Calculated properties

According to HSE06+MBD-FI (on r2SCAN+rVV10's structures), Sb4Se3S3 (space group Pmc21) (scheme: MBD-FI, parts: chains) has an interchain Eb (HSE06+MBD-FI) of 388 meV/Å.